Computed values

When Si_Hf-Oᵢ in monoclinic hafnium oxide (charge -1, spin 1/2, about C1 symmetry, nucleus: Hf with 8 O at 2.06 to 2.37 Å, 2.16 Å from the atom with the most spin) is calculated with PBEsol on HSE06 geometries (remark: this charge is never the stable one; the isotropic part lacks core polarization), the isotropic component of the ¹⁷⁷Hf hyperfine tensor is -15.4 MHz and the ¹⁷⁷Hf dipolar HFC A_dip (A∥ = A_iso + 2A_dip) is -0.45 MHz.